Calculated properties

HSE06 hybrid DFT run on monoclinic HfO2, complex formed by a Sn substitutional on Hf and a Lu substitutional on Hf, charge 0, spin 1/2, about C1 symmetry, nucleus: O with 3 Hf at 2.04 to 2.13 Å, 2.79 Å from the atom with the most spin finished: smallest-magnitude principal value of the ¹⁷O hyperfine tensor = 0.49 MHz, intermediate-magnitude principal value of the ¹⁷O hyperfine tensor = 0.61 MHz, ¹⁷O A-tensor eigenvalue of largest magnitude = -10.4 MHz, A_iso^core(¹⁷O) = 2.89 MHz
HSE06 hybrid DFT run on corundum (Al2O3), complex formed by a Ge substitutional on Al and a F substitutional on O, charge +1, spin 1/2, about C1 symmetry, nucleus: O with 3 Al at 1.86 to 1.98 Å and 1 Ge at 2.09 Å, 2.09 Å from the atom with the most spin (remark: this charge is never the stable one) finished: smallest-magnitude principal value of the ¹⁷O hyperfine tensor = -42.9 MHz, intermediate-magnitude principal value of the ¹⁷O hyperfine tensor = -43.1 MHz, ¹⁷O A-tensor eigenvalue of largest magnitude = -83.5 MHz, A_iso^core(¹⁷O) = 10.3 MHz